La2PbO5 (Pbam) by PBEsol (remark: doubtful) -> hole mass (harmonic mean over directions) 1.799 m_e
Zn2Si2PSbAs2 (C2, #5) by PBEsol+D3(BJ) -> hole mass (harmonic mean over directions) 0.165 m_e, energy of mixing from Zn2Si2PAs3 and Zn2Si2PSb3 in the C2 structure 7.368 meV/atom
FrPbBi (Imm2) by r2SCAN (remark: doubtful) -> hole mass (harmonic mean over directions) 0.596 m_e
Cd2Zn3S2Se3 (Imm2, #44) by LDA -> hole mass (harmonic mean over directions) 0.209 m_e
Cd6Te4SSe (Cm, #8) by r2SCAN -> hole mass (harmonic mean over directions) 0.262 m_e, energy of mixing from Cd6S5Se and Cd6Te5Se in the Cm structure 11.60 meV/atom
Sn4Ge4Se5Te3 (Pm, #6), nanosheet, 1 layer by rev-vdW-DF2 (remark: doubtful: the cells may differ in a second way, such as a distortion that only some of them made, so their differences needn't come from the stated change) -> hole mass (harmonic mean over directions) 0.141 m_e
GeBi2Se4 (R3m, #160) by LDA (VWN) (remark: doubtful: the gap is so narrow that the bands may be inverted) -> hole mass (harmonic mean over directions) 0.544 m_e
NaMg2AlSe4 (I-42m, #121) by LDA (remark: doubtful) -> hole mass (harmonic mean over directions) 0.507 m_e
CsRbLi2Br4 (Imm2) by LDA (remark: doubtful) -> hole mass (harmonic mean over directions) 0.999 m_e
LiAgHgSnS3Te (P1, #1) by r2SCAN (remark: doubtful) -> hole mass (harmonic mean over directions) 0.853 m_e
BaSb2O4 (C2/m, #12) by PBEsol+D3 -> hole mass (harmonic mean over directions) 2.012 m_e
Pb2Ge8Se3STe6 (Cm, #8) by PBEsol -> hole mass (harmonic mean over directions) 0.092 m_e, energy of mixing from PbGe4S2Te3 and PbGe4Se2Te3 in the Cm structure 1.305 meV/atom